According to rev-vdW-DF2, an ordered monolayer of the carboxylic acid C7H5F9O2 (R-COOH → RCOO* + H*, R = 1H,1H,2H,2H-perfluorohexyl, H* on a surface anion) on clean rutile TiO2(110) (molecules packed at 3.49 per nm², 2 to a cell) (remark: this kind of calculation missed its lab check; sensitive to the slab's thickness; protons moved, so the layer isn't quite the equation's product) has a monolayer thickness (from the uncoated surface's top atom to the molecules', not counting H) of 9.3 Å.

According to rev-vdW-DF2, an ordered monolayer of the phosphonic acid C6H7O3P (R-PO(OH)2 → RPO3* + H2, R = phenyl) on clean nickel (111) surface (molecules packed at 4.81 per nm², 2 to a cell) (remark: this kind of calculation missed its lab check) has a monolayer thickness (from the uncoated surface's top atom to the molecules', not counting H) of 6.8 Å.

According to rev-vdW-DF2, an ordered monolayer of the carboxylic acid C13H26O2 (R-COOH → RCOO* + ½ H2, R = dodecyl) on clean ruthenium (10-10) surface (molecules packed at 4.36 per nm², 1 to a cell) (remark: this kind of calculation missed its lab check) has a monolayer thickness (from the uncoated surface's top atom to the molecules', not counting H) of 14.4 Å.

At the rev-vdW-DF2 level, an ordered monolayer of the alcohol C10H5F17O (R-OH → RO* + H*, R = 1H,1H,2H,2H-perfluorodecyl, H* on a surface anion) on bare m-HfO2(001) surface (molecules packed at 2.53 per nm², 2 to a cell) (remark: this kind of calculation missed its lab check) shows a monolayer thickness (from the uncoated surface's top atom to the molecules', not counting H) of 9.9 Å.

According to rev-vdW-DF2, an ordered monolayer of the phosphonic acid C6H2F5O3P (R-PO(OH)2 → RPO3H* + H*, R = pentafluorophenyl, H* on a surface anion) on uncoated AlN(10-10) substrate (molecules packed at 3.24 per nm², 2 to a cell) (remark: this kind of calculation missed its lab check; protons moved, so the layer isn't quite the equation's product) has a monolayer thickness (from the uncoated surface's top atom to the molecules', not counting H) of 7.7 Å.

At the rev-vdW-DF2 level, an ordered monolayer of the thiol C12H10S (R-SH → RS* + ½ H2, R = biphenyl-4-yl) on clean iridium (111) surface (molecules packed at 4.49 per nm², 2 to a cell) (remark: this kind of calculation missed its lab check) shows a monolayer thickness (from the uncoated surface's top atom to the molecules', not counting H) of 9.5 Å.

According to rev-vdW-DF2, an ordered monolayer of the phosphonic acid C6H7O3P (R-PO(OH)2 → RPO3H* + ½ H2, R = phenyl) on uncoated TiC(100) substrate (molecules packed at 3.57 per nm², 1 to a cell) (remark: this kind of calculation missed its lab check) has a monolayer thickness (from the uncoated surface's top atom to the molecules', not counting H) of 6.7 Å.

According to rev-vdW-DF2, an ordered monolayer of the sulfonic acid C18H38O3S (R-SO3H → RSO3* + H*, R = octadecyl, H* on a surface anion) on uncoated wurtzite-phase ZnO (10-10) (molecules packed at 2.98 per nm², 1 to a cell) (remark: this kind of calculation missed its lab check) has a monolayer thickness (from the uncoated surface's top atom to the molecules', not counting H) of 15.9 Å.

According to rev-vdW-DF2, an ordered monolayer of the carboxylic acid C7H6O2 (R-COOH → RCOO* + ½ H2, R = phenyl) on clean rhodium (111) surface (molecules packed at 3.22 per nm², 1 to a cell) (remark: this kind of calculation missed its lab check) has a monolayer thickness (from the uncoated surface's top atom to the molecules', not counting H) of 7.0 Å.

According to rev-vdW-DF2, an ordered monolayer of the thiol C12H26S (R-SH → RS* + ½ H2, R = dodecyl) on clean aluminum (111) surface (molecules packed at 3.63 per nm², 1 to a cell) (remark: this kind of calculation missed its lab check) has a monolayer thickness (from the uncoated surface's top atom to the molecules', not counting H) of 12.3 Å.